First-principles data

amorphous Ga-Zn oxide (Ga:Zn = 1:5), O atom (bonded to 4 Zn; 3.21 Å from the defect) at an O vacancy holding one H (charge -1; as H on metal; the missing O was bonded to 4 Zn; nearest metals Zn at 1.8 Å, Zn at 1.8 Å, Zn at 2.2 Å, Zn at 2.7 Å and Zn at 3.3 Å) by DFT-r2SCAN (remark: not checked against measurements; a learned potential made the glass; metals trap two of the electrons, and in HSE06 such forms are almost never as stable as charge +1; without the cell's charged background, about 0.2 eV higher per unit of positive charge; with the core hole its sign may differ) -> initial-state O 1s binding-energy shift (relative to its element's mean in the defect-free film) 0.25 eV, initial-state O 1s binding-energy shift (relative to the same atom without the defect) 0.11 eV
amorphous In-Ga-Zn oxide (In:Ga:Zn = 1:3:2), O atom (bonded to 1 In and 2 Ga; 2.48 Å from the defect) at an O vacancy (charge +2; the missing O was bonded to 1 In, 1 Ga and 1 Zn; nearest metals In at 2.4 Å, Zn at 2.4 Å, Ga at 3.2 Å, Ga at 3.3 Å and In at 3.4 Å) by DFT-r2SCAN (remark: not checked against measurements; a learned potential made the glass; includes a lasting rearrangement of the glass; without the cell's charged background, about 0.2 eV higher per unit of positive charge; with the core hole its sign may differ) -> initial-state O 1s binding-energy shift (relative to its element's mean in the defect-free film) -0.12 eV, initial-state O 1s binding-energy shift (relative to the same atom without the defect) 0.17 eV
a-InGaZnO₄ cooled at a rate of 270 × 10¹² K/s, O atom (bonded to 1 In and 2 Ga; 3.22 Å from the defect) at an O vacancy holding two H (charge 0; as two H on metals; the missing O was bonded to 3 Zn; nearest metals Zn at 1.6 Å, Zn at 2.1 Å, Zn at 2.3 Å, Zn at 3.1 Å and In at 3.7 Å) by DFT-r2SCAN (remark: not checked against measurements; a learned potential made the glass; with the core hole its sign may differ) -> initial-state O 1s binding-energy shift (relative to its element's mean in the defect-free film) -0.36 eV, initial-state O 1s binding-energy shift (relative to the same atom without the defect) -0.03 eV
a-InZnO (In:Zn = 1:2), O atom (bonded to 2 In and 1 Zn; to 3 In and 1 Zn without the defect; 2.98 Å from the defect) at an O vacancy (charge 0; the missing O was bonded to 3 In and 1 Zn; nearest metals In at 1.2 Å, Zn at 2.1 Å, In at 2.3 Å, In at 3.1 Å and In at 3.2 Å) by DFT-r2SCAN (remark: not checked against measurements; a learned potential made the glass; the structure isn't a minimum in HSE06; with the core hole its sign may differ) -> initial-state O 1s binding-energy shift (relative to its element's mean in the defect-free film) -0.23 eV, initial-state O 1s binding-energy shift (relative to the same atom without the defect) -0.25 eV
a-GaZnO (Ga:Zn = 2:1), O atom (bonded to 2 Ga and 2 Zn; 3.61 Å from the defect) at an O vacancy holding one H (charge -1; as H on metal; the missing O was bonded to 3 Ga; nearest metals Ga at 1.9 Å, Ga at 1.9 Å, Ga at 2.3 Å, Zn at 3.2 Å and Ga at 3.3 Å) by DFT-r2SCAN (remark: not checked against measurements; a learned potential made the glass; metals trap two of the electrons, and in HSE06 such forms are almost never as stable as charge +1; without the cell's charged background, about 0.2 eV higher per unit of positive charge; with the core hole its sign may differ) -> initial-state O 1s binding-energy shift (relative to its element's mean in the defect-free film) 0.17 eV, initial-state O 1s binding-energy shift (relative to the same atom without the defect) 0.31 eV
amorphous In-Ga-Zn-O (In:Ga:Zn = 1:2:1), O atom (bonded to 2 In and 1 Ga; 3.21 Å from the defect) at an O vacancy holding one H (charge +1; as H on metal; the missing O was bonded to 1 In, 2 Ga and 1 Zn; nearest metals Ga at 1.8 Å, In at 2.0 Å, Ga at 2.5 Å, Zn at 2.6 Å and Ga at 3.7 Å) by DFT-r2SCAN (remark: not checked against measurements; a learned potential made the glass; without the cell's charged background, about 0.2 eV higher per unit of positive charge; with the core hole its sign may differ) -> initial-state O 1s binding-energy shift (relative to its element's mean in the defect-free film) -0.23 eV, initial-state O 1s binding-energy shift (relative to the same atom without the defect) 0.14 eV
amorphous In-Ga-Zn-O (In:Ga:Zn = 5:1:3), O atom (bonded to 4 In; 3.73 Å from the defect) at an O vacancy holding one H (charge +1; as H on metal; the missing O was bonded to 2 In, 1 Ga and 1 Zn; nearest metals In at 2.0 Å, In at 2.2 Å, Zn at 2.5 Å, Ga at 2.8 Å and Zn at 3.6 Å) by DFT-r2SCAN (remark: not checked against measurements; a learned potential made the glass; the structure isn't a minimum in HSE06; without the cell's charged background, about 0.2 eV higher per unit of positive charge; with the core hole its sign may differ) -> initial-state O 1s binding-energy shift (relative to its element's mean in the defect-free film) -0.25 eV, initial-state O 1s binding-energy shift (relative to the same atom without the defect) 0.07 eV
amorphous In-Ga-Zn-O (In:Ga:Zn = 2:3:1), O atom (bonded to 1 In and 2 Ga; 2.86 Å from the defect) at an O vacancy holding one H (charge -1; as H on metal; the missing O was bonded to 2 In, 1 Ga and 1 Zn; nearest metals In at 1.5 Å, In at 1.8 Å, In at 2.6 Å, In at 2.8 Å and Ga at 3.4 Å) by DFT-r2SCAN (remark: not checked against measurements; a learned potential made the glass; metals trap two of the electrons, and in HSE06 such forms are almost never as stable as charge +1; without the cell's charged background, about 0.2 eV higher per unit of positive charge; with the core hole its sign may differ) -> initial-state O 1s binding-energy shift (relative to its element's mean in the defect-free film) 0.01 eV, initial-state O 1s binding-energy shift (relative to the same atom without the defect) -0.53 eV
TiN(001)/a-HfO₂/TiN(001) stack with 5.2 extra O atoms per nm², model's only O atom bonded to five Hf in the amorphous HfO2 in a stack by PBEsol on r²SCAN geometries (remark: atoms' shifts narrowly missed their lab check; one small model of the interface; the stack has a lower, rebuilt form; the shift's zero is unsure by a few tenths of an eV) -> initial-state O 1s binding-energy shift (relative to the mean line 3 to 5.5 Å from the metal in the amorphous HfO2) -0.07 eV
amorphous In-Ga-Zn-O (In:Ga:Zn = 3:1:2), O atom (bonded to 2 In and 2 Zn; to 2 In and 1 Zn without the defect; 3.93 Å from the defect) at interstitial H (charge +1; as a hydroxyl; nearest metals Zn at 2.3 Å, Zn at 2.3 Å, In at 2.6 Å, In at 2.9 Å and In at 3.0 Å) by DFT-r2SCAN (remark: not checked against measurements; a learned potential made the glass; without the cell's charged background, about 0.2 eV higher per unit of positive charge; with the core hole its sign may differ) -> initial-state O 1s binding-energy shift (relative to its element's mean in the defect-free film) 0.42 eV, initial-state O 1s binding-energy shift (relative to the same atom without the defect) 0.39 eV
a-InGaO (In:Ga = 1:1), O atom (bonded to 2 In and 1 Ga; 3.24 Å from the defect) at interstitial H (charge -1; as H on metal; nearest metals Ga at 1.8 Å, In at 2.0 Å, In at 2.7 Å, In at 3.1 Å and In at 3.4 Å) by DFT-r2SCAN (remark: not checked against measurements; a learned potential made the glass; usually not the lowest form at this charge; includes a lasting rearrangement of the glass; without the cell's charged background, about 0.2 eV higher per unit of positive charge; with the core hole its sign may differ) -> initial-state O 1s binding-energy shift (relative to its element's mean in the defect-free film) -0.30 eV, initial-state O 1s binding-energy shift (relative to the same atom without the defect) 0.14 eV
amorphous In-Ga-Zn-O (In:Ga:Zn = 1:1:4), O atom (bonded to 1 Ga and 3 Zn; 3.67 Å from the defect) at an O vacancy (charge +2; the missing O was bonded to 1 In, 1 Ga and 1 Zn; nearest metals Ga at 1.9 Å, In at 2.1 Å, Zn at 2.3 Å, Zn at 3.2 Å and Zn at 3.3 Å) by DFT-r2SCAN (remark: not checked against measurements; a learned potential made the glass; includes a lasting rearrangement of the glass; without the cell's charged background, about 0.2 eV higher per unit of positive charge; with the core hole its sign may differ) -> initial-state O 1s binding-energy shift (relative to its element's mean in the defect-free film) -0.10 eV, initial-state O 1s binding-energy shift (relative to the same atom without the defect) -0.08 eV